WC gives cubic CdAg₂Sc (Fm3̄m) a D(E) averaged from about 0.2 eV below to about 0.2 eV above EF of 0.621 states/eV per atom and an average Fermi velocity of 5.295 10⁵ m/s.
WC predicts that hexagonal AlCdCa (P6̄2m) has a D(E) averaged from about 0.2 eV below to about 0.2 eV above EF of 0.580 states/eV per atom.
DFT-PBEsol gives Hf2NbN3 (I4/mmm) (remark: doubtful) a D(E) averaged from about 0.2 eV below to about 0.2 eV above EF of 0.364 states/eV per atom.
DFT-PBEsol predicts that ZrMoN2 (R-3m) has a D(E) averaged from about 0.2 eV below to about 0.2 eV above EF of 0.543 states/eV per atom and an average Fermi velocity of 4.818 10⁵ m/s.